Simulation summary

C1 F1 I3 [Pnma], at the lattice parameters of CBr₃F by rVV10 => calculated minimum vertical band gap 1.324 eV